CoNbGe (P63mc), (11-20) facet, 8.0 Å film / GGA-PBEsol / calculated electronic band gap: 0.00 eV